First-principles data

When ordered SnWS1.5Se2.5 [P3m1] is calculated with mTASK, the average DOS within approximately ±0.4 eV of the Fermi level is 0.215 states/eV per atom.
We ran LDA on Pt2NiAl3 [I-42d] and found that its average DOS within approximately ±0.4 eV of the Fermi level is 0.571 states/eV per atom.
We ran rev-vdW-DF2 on Mo3VTe8 [Imm2] and found that its average DOS within approximately ±0.4 eV of the Fermi level is 0.391 states/eV per atom.
When PbSn2HgTe4 [Imma] (ordered Imma structure with 46% unlike-atom pairs) is calculated with LDA, the average DOS within approximately ±0.4 eV of the Fermi level is 0.321 states/eV per atom.
We ran HSE on Hf6Co4Cu5Au [Amm2] (at 4 GPa) and found that its average DOS within approximately ±0.4 eV of the Fermi level is 0.399 states/eV per atom.
When ordered Mg0.5Cd0.5Y3Si2 [P4/mmm] is calculated with MS-PBEl, the average DOS within approximately ±0.4 eV of the Fermi level is 0.750 states/eV per atom.
When Co3RuAg6Cu6 [Pm] (+1% uniaxial strain along [100], other dimensions held) is calculated with GGA-PBEsol, the average DOS within approximately ±0.4 eV of the Fermi level is 0.706 states/eV per atom, the spin polarisation in the vicinity of the Fermi level is -46.39 %, the highest spin moment of any atom is 1.759 μB, the total energy per atom referenced to zero strain is 1.053 meV atom⁻¹ and the uniaxial stress σ (positive in tension) is 2.520 GPa.
We ran GGA-PBEsol on Ta12Cu3Ni [I4/mmm] and found that its average DOS within approximately ±0.4 eV of the Fermi level is 0.852 states/eV per atom.
When Y5Ti3N8 [R-3m] (uniaxial ε_[1-100] = +1.6%, ε_⊥ = 0) is calculated with HSE, the average DOS within approximately ±0.4 eV of the Fermi level is 0.227 states/eV per atom, the total energy per atom referenced to zero strain is 3.858 meV atom⁻¹ and the uniaxial stress σ (positive in tension) is 6.185 GPa.
When Hf9Ni11 [I4/m] is calculated with r²SCAN, the average DOS within approximately ±0.4 eV of the Fermi level is 0.610 states/eV per atom.
When Zr3Bi2Sb [Cmcm] (-1.5% [010] uniaxial strain) is calculated with SOGGA, the average DOS within approximately ±0.4 eV of the Fermi level is 0.648 states/eV per atom.
When ordered ZrIn0.5Al0.25Ga0.25 [Cmmm] is calculated with r2SCAN+D3(BJ), the average DOS within approximately ±0.4 eV of the Fermi level is 0.595 states/eV per atom.